Au₅Zn₄Pb [No. 123]
functional: vdW-DF3-opt2
calculated VBM–CBM gap: 0.00 eV

BaPbAl₄O₈ [No. 6]
functional: vdW-DF3-opt2
calculated VBM–CBM gap: 4.01 eV